Simulation summary

compound & symmetry & method & result \\
\hline
CsPd2H & Fd-3m & r2SCAN meta-GGA & density 7.67 g cm⁻³; energy above the convex hull of competing phases 26 meV per atom; atomisation energy per atom 3.00 eV/atom \\
Fe3GaN & R-3m & r2SCAN meta-GGA & density 7.49 g cm⁻³; atomisation energy per atom 4.41 eV/atom; density of states at the Fermi energy 0.186 per eV per atom \\
HfCuGeAs & P4/nmm & r2SCAN+rVV10 & density 10.00 g cm⁻³; energy above the convex hull of competing phases 3 meV per atom; atomisation energy per atom 5.07 eV/atom; density of states at the Fermi energy 0.12 per eV per atom \\
PbSb2O6-type calcium metaantimonate & P-31m & r2SCAN meta-GGA & density 5.24 g cm⁻³; energy above the convex hull of competing phases -78 meV per atom; atomisation energy per atom 4.76 eV/atom \\
LuHBr2 & R3m & r2SCAN+rVV10 & density 6.68 g cm⁻³; energy above the convex hull of competing phases -33 meV per atom; atomisation energy per atom 4.14 eV/atom \\
La3Bi & Pm-3m & r2SCAN meta-GGA & density 7.98 g cm⁻³; energy above the convex hull of competing phases 80 meV per atom; atomisation energy per atom 4.13 eV/atom; density of states at the Fermi energy 1.23 per eV per atom \\
AgV2O6 & P-1 & r2SCAN+rVV10 & density 4.95 g cm⁻³; atomisation energy per atom 5.37 eV/atom \\
TaOsSb & P4/nmm & r2SCAN meta-GGA & density 14.31 g cm⁻³; energy above the convex hull of competing phases 511 meV per atom; atomisation energy per atom 5.98 eV/atom; density of states at the Fermi energy 0.72 per eV per atom \\
IrI2Cl & C2/m & r2SCAN+rVV10 & density 6.53 g cm⁻³; energy above the convex hull of competing phases 25 meV per atom; atomisation energy per atom 3.32 eV/atom \\
Li3ZrB4H & P-6m2 & r2SCAN meta-GGA & density 2.57 g cm⁻³; atomisation energy per atom 4.67 eV/atom; density of states at the Fermi energy 0.092 per eV per atom \\
ScVC2 & R-3m & r2SCAN meta-GGA & density 4.77 g cm⁻³; atomisation energy per atom 6.55 eV/atom; density of states at the Fermi energy 0.178 per eV per atom \\
Ca4Cu2P3I & P-3m1 & r2SCAN meta-GGA & density 3.74 g cm⁻³; energy above the convex hull of competing phases 83 meV per atom; atomisation energy per atom 3.93 eV/atom \\
Pd2Ag5Cd & I4/mmm & DFT (PBE) & density 10.34 g cm⁻³; energy above the convex hull of competing phases 3 meV per atom; atomisation energy per atom 2.73 eV/atom; density of states at the Fermi energy 0.21 per eV per atom \\
K2TaO2(PO4) & Pnma & r2SCAN+rVV10 & density 4.27 g cm⁻³; energy above the convex hull of competing phases 33 meV per atom; atomisation energy per atom 5.81 eV/atom \\
MgGa2Te2 & R-3m & rev-vdW-DF2 & density 4.82 g cm⁻³; energy above the convex hull of competing phases 159 meV per atom; density of states at the Fermi energy 0.44 per eV per atom \\
CsLiCd2Bi2 & P-3m1 & r2SCAN meta-GGA & density 6.55 g cm⁻³; energy above the convex hull of competing phases 0 meV per atom; atomisation energy per atom 1.89 eV/atom; density of states at the Fermi energy 0.06 per eV per atom \\